Ti2Ni2Sn [P42/mnm], (100) surface, 6.7 Å film by DFT-r2SCAN => density of electronic states g(E) within roughly 0.2 eV on either side of the Fermi level 0.803 states/eV per atom